Relaxed structures from a DFT study of the aqueous cleavage of the Si-N bond of Si(NH2)(OH)2-N(SiH3)2 (a cluster model of silicon nitride) by HO2⁻ (keeping its O-O bond); 3 further explicit waters

They can include metastable forms and fragments. Learned potentials proposed many of the starting structures.

The reactants' complex (17 H, 2 N, 7 O and 3 Si atoms, charge -1, singlet), relaxed in B3LYP-D4 in a continuum of water:
29
pbc="F F F"
N -0.821 2.086 -1.718
Si -0.483 1.069 -0.377
O -0.787 1.801 1.091
O -1.319 -0.297 -0.48
N 1.255 0.851 -0.393
Si 2.154 1.08 1.073
Si 2.018 0.453 -1.901
O -2.17 -0.128 2.546
O -2.918 -0.766 1.487
O -0.002 -2.465 0.258
O -1.855 -1.277 -2.891
O -0.254 -1.963 2.909
H -1.781 2.17 -2.049
H -0.337 2.977 -1.812
H -1.265 1.222 1.727
H -1.465 -0.808 2.76
H 2.165 2.493 1.531
H 1.638 0.245 2.188
H 3.563 0.684 0.817
H 1.121 -0.394 -2.725
H 2.375 1.654 -2.703
H 3.273 -0.299 -1.644
H -2.329 -0.587 0.668
H 0.906 -2.398 -0.072
H -0.465 -1.634 -0.071
H -1.65 -0.894 -1.989
H -1.02 -1.201 -3.376
H -0.086 -2.187 1.954
H 0.542 -1.486 3.192

The products' complex (17 H, 2 N, 7 O and 3 Si atoms, charge -1, singlet), relaxed in B3LYP-D4 in a continuum of water:
29
pbc="F F F"
N -1.858 1.69 2.102
Si -0.019 1.016 1.732
O -0.15 1.886 0.311
O -0.717 -0.501 1.817
N -0.287 -0.851 -1.633
Si -1.68 0.114 -1.935
Si 0.287 -2.252 -2.448
O 1.642 0.503 1.53
O 1.852 -0.301 0.313
O 1.22 -2.528 1.407
O 2.195 1.672 -1.288
O 0.397 1.811 3.158
H -1.896 2.712 2.135
H -2.227 1.346 2.992
H 0.648 1.889 -0.257
H -0.096 -1.253 1.717
H -1.362 1.478 -2.433
H -2.463 -0.576 -2.994
H -2.554 0.263 -0.743
H -0.676 -2.618 -3.515
H 0.434 -3.41 -1.522
H 1.624 -2.038 -3.068
H 0.34 -0.538 -0.869
H 2.148 0.824 -0.719
H 0.92 -3.151 0.729
H -2.508 1.39 1.371
H 1.892 1.399 -2.166
H 1.336 1.731 3.382
H 1.556 -1.71 0.892

An intermediate (17 H, 2 N, 7 O and 3 Si atoms, charge -1, singlet), relaxed in B3LYP-D4 in a continuum of water:
29
pbc="F F F"
N 0.925 -0.89 0.77
Si -0.165 0.287 0.032
O -0.098 0.664 -1.619
O -1.336 -1.036 -0.39
N -1.382 1.136 1.014
Si -3.063 0.951 0.65
Si -0.837 2.16 2.298
O -0.471 -3.011 -1.927
O 0.382 -2.369 -2.901
O 3.492 0.873 -0.813
O 2.472 -1.792 -1.297
O 1.077 1.534 0.344
H 0.505 -1.735 1.153
H 1.603 -0.522 1.436
H -0.681 0.113 -2.16
H -1.644 -1.542 0.376
H -3.669 -0.314 1.148
H -3.346 1.056 -0.804
H -3.807 2.058 1.313
H -0.367 3.506 1.871
H -1.987 2.398 3.216
H 0.231 1.529 3.113
H 1.212 -2.193 -2.375
H 2.99 -2.558 -1.006
H 2.64 1.134 -0.379
H 1.918 -1.513 -0.495
H -0.809 -2.239 -1.372
H 0.884 2.366 -0.11
H 3.329 -0.051 -1.083

An intermediate (17 H, 2 N, 7 O and 3 Si atoms, charge -1, singlet), relaxed in B3LYP-D4 in a continuum of water:
29
pbc="F F F"
N 1.49 -0.114 1.782
Si 0.334 -0.899 0.243
O 1.347 -2.221 0.481
O 0.772 0.437 -0.67
N -0.588 -1.646 -1.155
Si -2.153 -2.277 -0.819
Si 0.02 -1.488 -2.756
O -1.842 1.667 0.967
O -1.662 1.903 -0.471
O 0.195 2.753 2.059
O 2.186 2.603 0.259
O -0.97 -0.742 1.259
H 1.444 -0.742 2.587
H 1.147 0.799 2.097
H 1.121 -2.944 -0.123
H 1.373 1.134 -0.318
H -2.629 -3.018 -2.023
H -2.161 -3.247 0.309
H -3.198 -1.255 -0.538
H -0.523 -2.569 -3.626
H 1.503 -1.604 -2.782
H -0.331 -0.205 -3.429
H -0.812 1.448 -0.667
H 1.467 2.805 0.916
H -0.067 3.588 2.474
H 2.481 -0.004 1.552
H 2.106 3.285 -0.425
H -1.391 0.19 1.19
H -0.658 2.362 1.626

An intermediate (17 H, 2 N, 7 O and 3 Si atoms, charge -1, singlet), relaxed in B3LYP-D4 in a continuum of water:
29
pbc="F F F"
N -0.55 2.155 0.252
Si -0.189 0.203 0.082
O 1.282 0.563 1.014
O 0.113 -1.539 0.048
N 0.636 0.533 -1.545
Si 2.274 1.047 -1.577
Si -0.326 0.385 -2.963
O -1.134 0.004 1.678
O -0.346 0.046 2.908
O 0.484 -2.689 2.466
O -2.686 -2.159 2.009
O -1.776 0.098 -0.648
H -1.153 2.48 -0.507
H 0.307 2.712 0.215
H 1.868 -0.204 1.062
H 0.669 -1.776 -0.706
H 2.713 1.226 -2.99
H 3.23 0.075 -0.976
H 2.511 2.359 -0.911
H -1.382 1.424 -3.12
H 0.559 0.547 -4.155
H -0.973 -0.945 -3.132
H 0.518 0.36 2.53
H -2.037 -2.862 2.162
H 0.397 -2.372 1.529
H -1.025 2.385 1.128
H -2.119 -1.353 1.866
H -2.086 -0.816 -0.675
H 0.222 -1.888 2.957

An intermediate (17 H, 2 N, 7 O and 3 Si atoms, charge -1, singlet), relaxed in B3LYP-D4 in a continuum of water:
29
pbc="F F F"
N 1.659 -0.718 2.109
Si 0.5 -0.604 0.503
O 0.402 -2.33 0.375
O -0.939 -0.59 1.501
N -0.752 -0.451 -1.197
Si -0.626 -1.885 -2.247
Si -2.412 0.037 -0.769
O 0.466 1.18 0.628
O 1.513 1.912 -0.105
O 0.454 2.417 2.982
O 0.358 2.011 -2.37
O 1.88 -0.586 -0.508
H 1.125 -0.816 2.977
H 2.245 0.114 2.21
H -0.346 -2.687 0.871
H -1.107 0.252 1.943
H -1.471 -2.968 -1.703
H -1.192 -1.502 -3.57
H 0.766 -2.312 -2.462
H -3.098 0.374 -2.049
H -2.432 1.248 0.069
H -3.145 -1.097 -0.172
H -0.333 2.687 -2.329
H 0.84 2.048 -1.451
H 1.131 3.105 2.912
H 2.288 -1.523 2.049
H -0.346 0.358 -1.711
H 2.106 0.373 -0.585
H 0.468 1.954 2.097

A reactant or product on its own (5 H, 1 N, 4 O and 1 Si atoms, singlet), relaxed in B3LYP-D4 in a continuum of water:
11
pbc="F F F"
N 0.726 0.928 1.427
Si 0.209 0.026 0.106
O 1.326 0.185 -1.077
O -0.12 -1.527 0.506
O -1.272 0.628 -0.424
O -1.661 -0.053 -1.654
H 0.352 0.769 2.359
H 1.121 1.86 1.325
H 1.094 -0.076 -1.981
H 0.611 -2.113 0.755
H -2.385 -0.628 -1.343
